Simulation summary

* rutile TiO2, hydrogen in an interstitial position, charge 0, spin 1/2, about C1 symmetry, nucleus: Ti with 6 O at 1.90 to 2.01 Å, 3.56 Å from the atom with the most spin: HSE (remark: hardly checked against measurements for such a metal; much of the isotropic part may be the PAW potential's error; the orbital term is left out, and may be large) ⁴⁷Ti isotropic hyperfine coupling constant -3.34 MHz